Simulation summary

- amorphous WO3 slab model of tungsten native oxide with 4.1 OH/nm² relative to an amorphous HfO2 slab with 6.7 OH/nm², initial uptake of tetrakis(dimethylamido)hafnium with no inhibitor, 10 Pa precursor partial pressure: transition-state theory on optB88-vdW//r²SCAN+rVV10 (no better than guessing on published processes) (remark: r2SCAN+rVV10 missed its lab check on sticking probabilities; first steps on ideal surfaces, not a film's selectivity; one patch of a glass that a learned potential made; this approach missed its lab check on selectivity; uptake on oxidised W may be too high) log10 of the uptake rate on oxidised W over that on HfO2 (150 °C) 0.0, log10 of the uptake rate on oxidised W over that on HfO2 (250 °C) 0.0, log10 of the uptake rate on oxidised W over that on HfO2 (350 °C) 0.0